DFT results

tetragonal (P42/nmc) ZrO2 doped with 6.25 at.% Si (cation basis), on a (111) polar-phase template at -1% epitaxial strain, in its own energetically favored orientation, one Zr30Si2O64 quasirandom configuration; LDA (remark: not checked against measurements); mean electronic dielectric constant: 5.42